First-principles data

compound, space group, theory, remark, energy of mixing from Ta3Nb2C5 and Ta3Nb2Si5 in the Immm structure [meV/atom]
Ta3Nb2Si3C2, "Imm2, #44", PET-MAD-S 1.6 (machine-learned potential), doubtful: the cell and its end members may not have kept one structure, 119.7